Q: What does r2SCAN give for Pd at the Σ5 (310)/[001] symmetric tilt GB in body-centred cubic Mo (1 solute atom per 0.78 nm²) (remark: not checked against measurements)?
A: The free-surface segregation energy from a substitutional site in bulk Mo (negative if bound) (solute at its most stable site on either fracture surface) is -1.95 eV.